[B3LYP] In8 Mn1 O28 Si7 (Cm): calculated energy band gap = 3.0 eV
[G0W0 with spin-orbit coupling] Ag1 Al1 Se1 Te1 (I2₁2₁2₁): calculated energy band gap = 2.2 eV
[HSE] H1 Se1 Y1 (P6̄m2): calculated energy band gap = 2.3 eV
[DD-r2SCANH with spin-orbit coupling] lithiotantite (LiTa₃O₈): calculated energy band gap = 6.0 eV
[r²SCAN] Nb4 Si3 W1 (I4/mcm): calculated energy band gap = 0.0 eV
[HSE] Ga8 In7 Sb16 V1 (I4̄2m): calculated energy band gap = 0.9 eV
[GW (G0W0@r2SCAN)] NOF (P212121), start: r²SCAN: calculated energy band gap = 7.5 eV
[HSE] scheelite-type potassium pertechnetate: calculated energy band gap = 4.7 eV
[HSE] langasite (P3): calculated energy band gap = 5.5 eV
[r²SCAN] Fe1 Pd2 (I4/mmm): calculated energy band gap = 0.0 eV
[HSE] GeSi3Te4 (Pm-3m): calculated energy band gap = 0.0 eV
[HSE] Cl6 Cs2 Li1 Tb1 (Fm3̄m) (remark: 4f levels left out): calculated energy band gap = 6.4 eV